Computed values

body-centered cubic Ag; LAK; density of states within about 0.2 eV of the Fermi level 0.271 states/eV per atom; mean Fermi velocity 14.81 10⁵ m/s; elastic constant C11 63.58 GPa; elastic constant C12 70.32 GPa; elastic constant C44 40.63 GPa